Crystal  Space group  System  Functional  Substitution energy E_sub [eV]
trigonal In₂GaP₂As  P3̄m1  selenium atom occupying an arsenic lattice site (Se(As)), on 1 of 4 sublattice sites  PET-OMat-S (machine-learned potential)  -0.93